Task: estimate the r2SCANh result for BiMg16Sb7N24 (Pm).
Answer: calculated band gap 2.45 eV

Task: estimate the DFT-r2SCAN result for Ge2Si (P42/ncm).
Answer: formation energy 0.05 eV per atom

Task: estimate the DFT-r2SCAN result for CsSr3Zn3Si20 (P4_2/mmc).
Answer: formation energy -0.18 eV per atom

Q: What does DFT-HSE06 give for ZnSc(PO4)F2 (Pna2_1)?
A: The calculated least direct gap is 6.86 eV, the density is 3.85 g/cm³ and the energy above competing phases is 79 meV/atom.

Q: What does HSE06+D3 give for ZnHfO3 (R-3)?
A: The volume is 11.3 Å³ per atom.

Task: estimate the DFT-r2SCAN result for Cu15TaNb4S20 (R3m).
Answer: density 4.33 g/cm³, energy above competing phases 0 meV/atom and cohesive energy 4.48 eV/atom

Q: What does DFT-r2SCAN give for Cu4Al3 (Cmcm)?
A: The volume is 12.7 Å³ per atom.

Q: What does r2SCAN+rVV10 give for CaFe4(AsO4)2(SO4)4 (Fddd)?
A: The shear modulus is 44 GPa and the Young's modulus is 114 GPa.